low-cristobalite SiO2(101) (single-silanol coverage: 4.9 nm⁻²), band of the bend of NH bonded to N and Ru (mixed with the twist of NH2 bonded to N and Ru; the higher in wavenumber of 2 such; one mode per cell) at the reacting site after the step O-Ru(EtCp)* + N2H4 → O-Ru(NHNH2)* + EtCpH (earlier: Ru(EtCp)(dmpd) binds at O-H and loses dmpd as Hdmpd; dmpd = 2,4-dimethylpentadienyl), slab model with a cell area of 1.6 nm² | r2SCAN+rVV10 (remark: the product may have lower forms) | participation of the named motion in the band: 63 %